{"formula": "BaSrGaSbO6", "sg": "F-43m", "case": "(1 0 0)-oriented surface, against: water", "xc": "band alignment (HSE06, as a correction to r2SCAN+rVV10)", "remark": "from the mean of two faces 2.4 eV apart; about 1.9 eV more on a face of like energy", "depth of the valence band edge below the water oxidation level at pH 7 with the HSE06 hybrid functional [eV]": 0.57}
{"formula": "CsScSe2", "sg": "R-3m", "xc": "r2SCAN+rVV10", "bulk modulus B [GPa]": 45}
{"formula": "SrTa2O6", "sg": "P4/m", "xc": "HSE06 hybrid DFT", "magnetic moment per atom [μB/atom]": 0.00}
{"formula": "keithconnite (Pd20Te7)", "case": "(01-12)-oriented surface", "xc": "r2SCAN meta-GGA", "r2SCAN molecular adsorption energy of CH4 [eV]": -0.18}
{"formula": "BaN2", "sg": "I4/mmm", "xc": "r2SCAN+rVV10", "magnetic moment per atom [μB/atom]": 0.00}
{"formula": "CoZn3", "sg": "Pm-3m", "case": "(1 1 1)-oriented surface", "xc": "r2SCAN+rVV10", "surface energy per unit area [J/m²]": 1.35}
{"formula": "PdZr2N3", "sg": "P2_1/m", "xc": "r2SCAN meta-GGA", "volume per atom [Å^3/atom]": 13.6}
{"formula": "AuTaNb2O8", "sg": "C2/c", "xc": "r2SCAN meta-GGA", "density [g/cm3]": 6.92, "E_hull (compound itself excluded from the hull) [meV atom⁻¹]": 111, "atomization energy per atom [eV/atom]": 6.40}
{"formula": "In4Ga3O9(AsO4)", "sg": "R-3", "xc": "r2SCAN meta-GGA", "G [GPa]": 50, "Young's modulus E [GPa]": 130}
{"formula": "Ni8CrGe7Te8O48", "sg": "C2", "xc": "r2SCAN+U", "G [GPa]": 80, "Young's modulus E [GPa]": 205}
{"formula": "CaTaN2", "sg": "R-3m", "xc": "r2SCAN meta-GGA", "bulk modulus B [GPa]": 214}
{"formula": "Y7InN7", "sg": "P4/nmm", "xc": "r2SCAN meta-GGA", "density [g/cm3]": 5.87, "E_hull (compound itself excluded from the hull) [meV atom⁻¹]": 40, "atomization energy per atom [eV/atom]": 6.11, "N(EF) [per eV per atom]": 0.07}
{"formula": "Be(BH4)F", "sg": "Cmc2_1", "xc": "HSE06 hybrid DFT", "computed electronic band gap [eV]": 7.72}
{"formula": "CsNb7W2Si18N36", "sg": "P-6m2", "xc": "r2SCAN meta-GGA", "ΔHf [eV/atom]": -1.16}
{"formula": "SnGe4Si5", "sg": "I-4", "xc": "r2SCAN meta-GGA", "G [GPa]": 58, "Young's modulus E [GPa]": 141}
{"formula": "YSc2Mg12Si", "sg": "P21/m", "xc": "r2SCAN meta-GGA", "G [GPa]": 20, "Young's modulus E [GPa]": 52}